Computed values

GFN1-xTB (tight binding) gives Bi3Se4 [R-3m, no. 166] (uniaxial [1-100] strain of -0.8%) an E(ε) − E(0) of -0.653 meV per atom and an axial stress under uniaxial loading (tensile positive) of 0.604 GPa.

DFT (PBE) gives CaF2 [P42/mnm] (+3.6% biaxial strain in the (001) plane) an E(ε) − E(0) of 12.51 meV per atom and an average of the two in-plane principal stresses (tension taken as positive) of 3.322 GPa.